Simulation summary

PaCa<sub>2</sub>K<sub>3</sub>Te<sub>6</sub> (space group C2/m, no. 12) was studied in r2SCAN+rVV10, where its nearest neighbours (Pa–Te) equals 3.02 Å, its nearest neighbours (Ca–Te) equals 3.18 Å and its nearest neighbours (K–Te) equals 3.45 Å.
Within DFT-r2SCAN, InSr<sub>4</sub>P (space group C2/c, no. 15) is found to have an elastic constant (C46) of 7.1 GPa.
Ca<sub>3</sub>LiSbO<sub>6</sub> (space group R-3c, no. 167) was studied in DFT-HSE06, where its calculated band gap equals 5.5 eV.
Zn<sub>3</sub>Cu<sub>9</sub>La (space group C2/m, no. 12) was studied in DFT-r2SCAN, where its colour CIELAB (L*) equals 85, its colour CIELAB (a*) equals 5, its colour CIELAB (b*) equals 8 and its colour CIELAB (C*) equals 9.
Ca4Au5Si2 (space group P2/m) was studied in DFT-r2SCAN, where its states at the Fermi level per eV per atom of its element (Ca 3d) equals 0.30, its states at the Fermi level per eV per atom of its element (Au 5d) equals 0.064 and its states at the Fermi level per eV per atom of its element (Si 3p) equals 0.46.
Within DFT-r2SCAN, AuMg<sub>2</sub>LaGe (space group I4mm, no. 107) is found to have a mean Bader charge (La) of 1.55 e, a mean Bader charge (Mg) of 1.49 e, a mean Bader charge (Au) of -2.48 e and a mean Bader charge (Ge) of -2.05 e.
Within DFT-r2SCAN, Sc<sub>4</sub>CON<sub>2</sub> (space group I4/mmm, no. 139) is found to have a bulk modulus of 195 GPa.
AgPt<sub>4</sub>Ba<sub>2</sub>As<sub>3</sub> (space group P-4m2, no. 115) was studied in DFT-r2SCAN, where its mean Bader basin volume (Ba) equals 23.6 Å³, its mean Bader basin volume (Pt) equals 22.8 Å³, its mean Bader basin volume (Ag) equals 18.0 Å³ and its mean Bader basin volume (As) equals 18.8 Å³.
FeS<sub>6</sub>F<sub>2</sub> (space group P-1, no. 2) was studied in r2SCAN+rVV10 shifted to the HSE06 gap, where its refractive index at long wavelengths equals 2.29, its electronic permittivity equals 5.27, its refractive index at 589 nm equals 2.45, its birefringence at long wavelengths equals 0.581, its birefringence at 589 nm equals 0.777 and its onset of direct absorption at 1 per μm equals 2.51 eV.
BiSn<sub>2</sub>Ba (space group Cm, no. 8) was studied in r2SCAN+rVV10, where its states at the Fermi level equals 0.45 per eV per atom.
Within r2SCAN+rVV10, K2CeCl8 (space group C2/m) is found to have an electron density of states mass of 36 m_e, an effective density of conduction states at 300 K of 5.3e+21 per cm³, a distance to the next conduction band of 0.17 eV, a hole mass of 6.2 m_e, a hole density of states mass of 5.9 m_e and an effective density of valence states at 300 K of 3.6e+20 per cm³.
Within DFT-r2SCAN, Ti<sub>2</sub>Ca<sub>2</sub>BaO<sub>7</sub> (space group I4/mmm, no. 139) is found to have a mean Bader charge (Ba) of 1.56 e, a mean Bader charge (Ca) of 1.60 e, a mean Bader charge (Ti) of 2.32 e and a mean Bader charge (O) of -1.34 e.